DFT results

* 3C-SiC (F-43m), B on C's site, 3C polytype, charge +1, spin 1, about C3v symmetry, nucleus: C with 4 Si at 1.88 to 1.89 Å, 6.16 Å from the atom with the most spin, mean of 6 alike: r2SCAN on HSE06 geometries (remark: the ground state is unsure; in a test radical the isotropic part was over 25% off the all-electron value) A$_{iso}$(¹³C) 2.18 MHz, dipolar part of the ¹³C hyperfine interaction, (A∥ − A$_{iso}$)/2 1.19 MHz